Computed values

tetragonal AgAlSe2 in P4_2/m, no. 84 was studied in DFT (r2SCAN), where its unit-cell edge length a equals 6.265 Å and its lattice parameter c equals 6.121 Å.

trigonal Ga12Al4AsN13P2 in P3m1, no. 156 (dopant pair: middle) was studied in DFT (r2SCAN), where its unit-cell edge length a equals 6.582 Å, its lattice parameter c equals 21.68 Å and its shortest As···As pair distance d_min equals 4.597 Å.

Within DFT (r2SCAN), aluminum replacing gallium (AlGa) in rhombohedral CdGaSbTe in R3m, no. 160 (sublattice concentration 1/7) is found to have a unit-cell edge length a of 4.448 Å, a lattice parameter c of 22.33 Å, a mean dopant–neighbour distance over the 4 closest atoms of 2.692 Å and a ΔV/V (per-atom volumes) of 0.090 %.

monoclinic KLaGeSe4 in P2_1, no. 4 was studied in DFT (r2SCAN), where its unit-cell edge length a equals 6.967 Å, its lattice parameter b equals 7.119 Å and its lattice parameter c equals 9.049 Å.

trigonal NiCu2 in P-3m1, no. 164 was studied in DFT (r2SCAN), where its unit-cell edge length a equals 2.493 Å, its lattice parameter c equals 6.143 Å, its crystal density equals 9.332 g/cc, its mean nearest-neighbour (NN) spacing equals 2.489 Å and its shortest interatomic distance d_min equals 2.489 Å.

Within DFT (r2SCAN), antimony replacing bismuth (SbBi) in tetragonal Pd6ZnBi in P4/mmm, no. 123 (sublattice concentration 1/4) is found to have a unit-cell edge length a of 3.997 Å, a lattice parameter c of 7.877 Å, a mean dopant–neighbour distance over the 12 closest atoms of 2.831 Å and a ΔV/V (per-atom volumes) of -0.770 %.

Within DFT (r2SCAN), triclinic TiNb4TaC6 in P1, no. 1 is found to have a unit-cell edge length a of 3.151 Å, a lattice parameter b of 6.305 Å and a lattice parameter c of 7.045 Å.

Within HSE06+D3, rhombohedral MgGa2Te4 in R-3m, no. 166 is found to have a unit-cell edge length a of 4.216 Å, a lattice parameter c of 42.14 Å, a crystal density of 5.176 g/cc, a mean nearest-neighbour (NN) spacing of 2.625 Å and an average layer-to-layer distance of 14.05 Å.